r2SCAN with half a core hole gives an O atom (neighbours Ga at 1.82 Å (which has 4 O), Ga at 1.89 Å (5 O), Ga at 2.04 Å (5 O)) in amorphous In-Ga oxide (In:Ga = 1:5) (defect-free, quenched sample 3, rearranged to a lower form, 1 eV broadening, energy scale calibrated to ZnO's measured peak) (remark: such values missed their lab check; a learned potential made the glass) an O K-edge absorption onset at a cross section of 0.25 Mb of 532.90 eV, a normalized first moment of the O K-edge XAS spectrum over 528–548 eV of 539.26 eV, a X-ray absorption peak energy E_p (O K edge, 1st of 3 peaks) of 535.1 eV, an O K-edge XAS peak position (peak 2 of 3) of 538.5 eV and an O K-edge absorption peak energy (3rd of 3 peaks) of 541.3 eV. LAK with a full core hole on r2SCAN geometries gives an O atom (neighbours Zn at 1.96 Å (which has 4 O), In at 1.99 Å (4 O), In at 2.07 Å (5 O)) in amorphous In-Ga-Zn-O (In:Ga:Zn = 3:2:1) (non-defective cell, melt-quench realization 2, spectrum broadened by 1 eV, photon energies calibrated using the experimental ZnO peak) (remark: such values missed their lab check; a learned potential made the glass) an O K-edge absorption onset at a cross section of 0.25 Mb of 530.88 eV, a normalized first moment of the O K-edge XAS spectrum over 528–548 eV of 538.22 eV, a X-ray absorption peak energy E_p (O K edge, 1st of 4 peaks) of 532.6 eV, an O K-edge XAS peak position (peak 2 of 4) of 535.1 eV, an O K-edge absorption peak energy (3rd of 4 peaks) of 536.8 eV and an energy position of peak 4 of 4 in the O K-edge X-ray absorption near-edge structure of 542.7 eV. r2SCAN with a full core hole predicts that an O atom (neighbours Ga at 1.89 Å (which has 4 O), Zn at 1.92 Å (4 O), In at 2.08 Å (5 O)) in amorphous In-Ga-Zn-O (In:Ga:Zn = 1:1:2) (non-defective cell, melt-quench realization 5, spectrum broadened by 1 eV, photon energies calibrated using the experimental ZnO peak) (remark: such values missed their lab check; a learned potential made the glass) has an O K-edge absorption onset at a cross section of 0.25 Mb of 531.91 eV, a normalized first moment of the O K-edge XAS spectrum over 528–548 eV of 538.60 eV, a X-ray absorption peak energy E_p (O K edge, 1st of 2 peaks) of 534.6 eV and an O K-edge XAS peak position (peak 2 of 2) of 537.2 eV. r2SCAN with half a core hole predicts that an O atom (neighbours Ga at 1.82 Å (which has 4 O), Zn at 1.98 Å (4 O), Zn at 2.02 Å (5 O), Zn at 2.11 Å (5 O)) in amorphous InGaZnO4 cooled from the melt at 3 K/ps (non-defective cell, melt-quench realization 6, spectrum broadened by 1 eV, photon energies calibrated using the experimental ZnO peak) (remark: such values missed their lab check; a learned potential made the glass) has an O K-edge absorption onset at a cross section of 0.25 Mb of 532.30 eV, a normalized first moment of the O K-edge XAS spectrum over 528–548 eV of 539.46 eV, a X-ray absorption peak energy E_p (O K edge, 1st of 2 peaks) of 534.6 eV and an O K-edge XAS peak position (peak 2 of 2) of 538.0 eV. r2SCAN with half a core hole gives an O atom (neighbours Ga at 1.83 Å (which has 4 O), Ga at 1.88 Å (4 O), Zn at 1.97 Å (5 O)) in amorphous gallium zinc oxide with an atomic Ga:Zn ratio of 1:1 (non-defective cell, melt-quench realization 7, spectrum broadened by 1 eV, photon energies calibrated using the experimental ZnO peak) (remark: such values missed their lab check; a learned potential made the glass) an O K-edge absorption onset at a cross section of 0.25 Mb of 532.75 eV, a normalized first moment of the O K-edge XAS spectrum over 528–548 eV of 539.17 eV, a X-ray absorption peak energy E_p (O K edge, 1st of 4 peaks) of 535.6 eV, an O K-edge XAS peak position (peak 2 of 4) of 538.3 eV, an O K-edge absorption peak energy (3rd of 4 peaks) of 542.7 eV and an energy position of peak 4 of 4 in the O K-edge X-ray absorption near-edge structure of 546.1 eV. r2SCAN with half a core hole predicts that an O atom (neighbours In at 2.05 Å (which has 5 O), In at 2.14 Å (6 O), In at 2.20 Å (6 O)) in amorphous indium zinc oxide with an atomic In:Zn ratio of 5:1 (non-defective cell, melt-quench realization 5, spectrum broadened by 1 eV, photon energies calibrated using the experimental ZnO peak) (remark: such values missed their lab check; a learned potential made the glass) has an O K-edge absorption onset at a cross section of 0.25 Mb of 530.95 eV, a normalized first moment of the O K-edge XAS spectrum over 528–548 eV of 538.34 eV, a X-ray absorption peak energy E_p (O K edge, 1st of 3 peaks) of 534.1 eV, an O K-edge XAS peak position (peak 2 of 3) of 536.2 eV and an O K-edge absorption peak energy (3rd of 3 peaks) of 540.0 eV. r2SCAN with half a core hole gives an O atom (neighbours Ga at 1.90 Å (which has 6 O), In at 2.15 Å (5 O), In at 2.29 Å (6 O)) in amorphous indium gallium oxide with an atomic In:Ga ratio of 3:1 (non-defective cell, melt-quench realization 6, spectrum broadened by 1 eV, photon energies calibrated using the experimental ZnO peak) (remark: such values missed their lab check; a learned potential made the glass) an O K-edge absorption onset at a cross section of 0.25 Mb of 530.83 eV, a normalized first moment of the O K-edge XAS spectrum over 528–548 eV of 538.58 eV, a X-ray absorption peak energy E_p (O K edge, 1st of 3 peaks) of 532.5 eV, an O K-edge XAS peak position (peak 2 of 3) of 534.4 eV and an O K-edge absorption peak energy (3rd of 3 peaks) of 539.2 eV. r2SCAN with half a core hole gives an O atom (neighbours Zn at 1.87 Å (which has 4 O), Zn at 1.89 Å (4 O), Zn at 1.90 Å (4 O)) in amorphous Ga-Zn oxide (Ga:Zn = 1:5) (defect-free, quenched sample 3, 1 eV broadening, energy scale calibrated to ZnO's measured peak) (remark: such values missed their lab check; a learned potential made the glass) an O K-edge absorption onset at a cross section of 0.25 Mb of 531.57 eV, a normalized first moment of the O K-edge XAS spectrum over 528–548 eV of 538.89 eV, a X-ray absorption peak energy E_p (O K edge, 1st of 3 peaks) of 535.4 eV, an O K-edge XAS peak position (peak 2 of 3) of 542.0 eV and an O K-edge absorption peak energy (3rd of 3 peaks) of 544.1 eV.